First-principles data

When ZrCl4 adsorbed on bare TaC(100) (coverage 0.78 per nm², intact) is calculated with vdW-DF2, the shortest bond from adsorbate Zr to surface C is 2.13 Å.